Within PBE0-D3(BJ) on r2SCAN+rVV10 geometries, the reaction Si-O + H2S → Si-SH + H-O of one molecule with one Si-O bond in Si$_{40}$O$_{40}$N$_{18}$C$_{10}$H$_{14}$ model of amorphous SiOCN with 11 at.% hydrogen (at one 1.62 Å bond picked as typical, with the attacked Si bonded to 3 O and 1 N, and the leaving O to 2 Si at an angle of 120° to the bond) (remark: the glass is a bond-switching model) is found to have a calculated E$_g$(Γ) before the molecule arrives of 6.67 eV and a calculated band gap E$_g$ of the simulation cell (Γ point, pre-reactive complex) of 6.25 eV. Within HSE06, the point defect Ti$_{Al}$ in zinc-blende AlAs (F$\bar{4}$3m) (net spin 0 μB at charge +1 and 1 μB at charge 0) (remark: such energies were too low in their lab check) is found to have a vertical PL energy, conduction band electron captured by the defect at q = +1 of 1.25 eV, a vertical excitation energy from the defect level to the CBM, initial charge state 0 of 1.62 eV, a vertical optical emission energy, defect to valence band, charge 0 before capture of 0.47 eV and a vertical hole photoionization energy of the defect in charge state +1 of 0.83 eV. Within ωB97M-V/SMD//B3LYP-D4, TS-4 in the hydrolysis of SiO$_2$ in pure water, modelled as Si-O bond cleavage in the Si(OH)$_2$F-OSi(OH)$_3$ cluster (2 further explicit waters, in pure water, associative path; at this point: Si-O breaks) is found to have a Si(central)–O(leaving) Wiberg index of 0.22, an IAO partial charge of the central Si of 1.96 e and an IAO-derived partial atomic charge on the O being displaced of -0.88 e. the reaction Al(CH$_3$)$_3$Cl* → Al(CH$_3$)$_2$Cl* + CH$_3$* on Al/Cu-terminated η2-CuAl(001) (axes b < c < a) was studied in RPBE//rev-vdW-DF2 (remark: further bonds break past the saddle), where its intrinsic activation energy of the surface step, from the adsorbed reactant equals 0.39 eV.